Simulation summary

We ran harmonic transition-state theory on RPBE//rev-vdW-DF2 on the reaction H2O2* → 2 OH* on Rh(111) precovered with 1.9 (EtCp) per nm² (1.57 nm² cell) and found that its log10 k_fwd (s⁻¹) at 200 °C is 9.0, its log10 k_fwd (s⁻¹) at 300 °C is 9.7, its log10 k_fwd (s⁻¹) at 400 °C is 10.1 and its log10 kb (s⁻¹ per site, unit coverages) at 300 °C is -8.5.

When the surface reaction H2O2(ads) → 2 OH(ads) on Ir(111) with 1.9 preadsorbed Cp ligands per nm² (A = 1.61 nm²) is calculated with harmonic transition-state theory on optB88-vdW//rev-vdW-DF2 (remark: the same calculation in rev-vdW-DF2 missed its lab check on clean surfaces' barriers; the layer has a lower arrangement that the search missed), the log10 k_fwd (s⁻¹) at 200 °C is 13.0, the log10 k_fwd (s⁻¹) at 300 °C is 13.1, the log10 k_fwd (s⁻¹) at 400 °C is 13.0 and the log10 kb (s⁻¹ per site, unit coverages) at 300 °C is -9.4.

When the reaction Ru(cyclo[C(CH2CH3)CCHCHCH])(dmpd)* → Ru(dmpd)* + cyclo[C(CH2CH3)CCHCHCH]* on Ru(10-15) (dmpd: 2,4-dimethylpentadienyl) is calculated with harmonic transition-state theory on rev-vdW-DF2 (remark: this method missed its lab check on barriers; an adsorbate's ring lies on the surface, and has nearly left its metal), the log10 k_fwd (s⁻¹) at 200 °C is 3.3, the log10 k_fwd (s⁻¹) at 300 °C is 5.1 and the log10 k_fwd (s⁻¹) at 400 °C is 6.4.

When *MoO2F2 → *MoO2F + *F on C2H5*-precovered Mo(110), 3.6 C2H5* nm⁻² (A = 1.12 nm²) is calculated with harmonic transition-state theory on RPBE//rev-vdW-DF2 (remark: may be too fast, as any rise to the separated fragments isn't counted), the log10 k_fwd (s⁻¹) at 200 °C is 7.5, the log10 k_fwd (s⁻¹) at 300 °C is 8.5, the log10 k_fwd (s⁻¹) at 400 °C is 9.2 and the log₁₀ of the reaction probability per gas-surface collision at 300 °C, without blocking by the layer is 0.0.